Simulation summary

compound & system & theory & remark & smallest-magnitude principal value of the ¹⁷⁷Hf hyperfine tensor [MHz] & ¹⁷⁷Hf A-tensor eigenvalue of intermediate magnitude [MHz] & ¹⁷⁷Hf principal hyperfine coupling constant (largest in magnitude) [MHz] \\
\hline
monoclinic hafnium oxide & (Nb(Hf)–H(i)) defect complex, charge +1, spin 1/2, about C1 symmetry, nucleus: Hf with 7 O at 2.04 to 2.24 Å, 3.52 Å from the atom with the most spin & HSE & hardly checked against measurements for such a metal; the isotropic part lacks core polarization & 11.2 & 11.9 & 13.0 \\